DFT results

| compound | symmetry | case | method | remark | formation energy [eV per atom] |
|---|---|---|---|---|---|
| Hf$_2$PtGe | P2$_1$/m, monoclinic | - | r2SCAN | - | -0.94 |
| BaSbTe$_2$F | P2$_1$/c, monoclinic | - | r²SCAN+D3(BJ) | - | -1.74 |
| SnPtSe$_4$ | C2/m, monoclinic | - | revTPSS | doubtful: it includes the strain energy of another functional's geometry | -0.40 |
| Pd5Cu3 | C2/m | - | MACE-MPA-0 (machine-learned potential) | doubtful | -0.02 |
| V$_2$CrS$_4$Se$_2$ | P3m1, trigonal | - | LDA | doubtful: it includes the strain energy of another functional's geometry | -0.87 |
| B$_5$N$_3$As$_2$ | Cm, monoclinic | - | r²SCAN+D3(BJ) | doubtful: it includes the strain energy of another functional's geometry | -0.28 |
| MgNb$_3$Ir$_2$NiIn$_2$ | Amm2, orthorhombic | - | SevenNet-0 (machine-learned potential) | - | -0.24 |
| MoRh2Al3 | P4/mmm | - | PET-OMat-S (machine-learned potential) | - | -0.72 |
| Sr$_2$YO$_3$ | P$\bar{3}$m1, trigonal | ordering with P$\bar{3}$m1 symmetry, 17% of pairs unlike | r2SCAN | - | -2.98 |
| YZrSbO6 | P312 | - | SevenNet-l3i5 (machine-learned potential) | - | -2.64 |
| Mn$_2$FeZnC | P4/mmm, tetragonal | - | RPA@PBEsol | doubtful: it includes the strain energy of another functional's geometry | -0.02 |
| Hf$_2$V$_3$Rh | R$\bar{3}$m, rhombohedral | - | r²SCAN+SOC | - | -0.38 |
| Cu7In | Fm-3m | - | HSE06 | - | 0.00 |
| MoZrW$_2$C$_4$ | P2/m, monoclinic | - | PET-OMAD-S (machine-learned potential) | - | -0.17 |
| CaPb2O5 | C2/c | - | PBEsol | - | -1.40 |
| PbZnSeTe | P2/m, monoclinic | - | r2SCAN | - | -0.42 |